{"formula": "BaSr₃Ag₄Bi₄(101)", "sg": "C2/m", "xc": "r2SCAN+rVV10", "work function [eV]": 3.56}
{"formula": "MnAs2O4", "sg": "P42/mbc", "xc": "HSEsol", "largest atom-resolved magnetic moment [μB]": 4.14, "saturation magnetization [T]": 0.00, "energy of the lowest non-ferromagnetic order relative to the ferromagnetic state [meV per magnetic atom]": -71}
{"formula": "BaYNiO₄", "sg": "C2/m", "xc": "HSE06", "calculated bandgap [eV]": 2.29}
{"formula": "Mn₂IrO₆", "sg": "Pbcn", "xc": "r2SCAN+U", "largest atom-resolved magnetic moment [μB]": 2.77, "saturation magnetization [T]": 0.67, "absolute spin polarisation at the Fermi level [%]": 99, "energy of the lowest non-ferromagnetic order relative to the ferromagnetic state [meV per magnetic atom]": 6}